First-principles data

formula	space group	theory	result
TiRhLiO4	Imma	r2SCAN	electron density of states mass 4.8 m_e; effective density of conduction states at 300 K 2.6e+20 per cm³; distance to the next conduction band 0.02 eV; hole mass 1.9 m_e; hole density of states mass 2.0 m_e; effective density of valence states at 300 K 7e+19 per cm³
Ba6PtTi5O18	P3m1	r2SCAN	shear modulus 73.3 GPa; Young's modulus 185 GPa; Poisson ratio 0.26; density 6.41 g/cm³; hydrostatic bulk modulus 131 GPa; universal anisotropy index 0.17